First-principles data

At the DFT-PBE level, TiVSi2 (space group Immm) (remark: doubtful: it includes the strain energy of another functional's geometry) shows an energy of formation of -0.41 eV per atom.